Computed values

| Compound | Symmetry | Functional | Remark | Formation energy per atom [eV per atom] |
|---|---|---|---|---|
| Hf6Zn7 | R-3m | vdW-DF3-opt2 | doubtful: it includes the strain energy of another functional's geometry | -0.22 |
| monoclinic InLaSe3 | P21/m | rev-vdW-DF2 | doubtful: it includes the strain energy of another functional's geometry | -1.20 |